Simulation summary

Formula, System, Theory, Remark, ε∞ (E ⊥ c), "ε_∞,∥"
"AlN (wurtzite), Be content 12.5% and Si content 12.5% of cation sites", "stress-free, one quasi-random Al36Be6Si6N48 cell", GGA-PBEsol, the same calculation in r2SCAN+rVV10 missed its lab check, 4.63, 4.89
P6_3mc GaN, (0001) film at +2% biaxial strain, r2SCAN+rVV10, this method missed its lab check, 5.57, 5.57